Computed values

| crystal | space group | functional | surface energy [J/m2] |
|---|---|---|---|
| C₄Ti₂V₃(010) surface | C2/m | r2SCAN | 1.88 |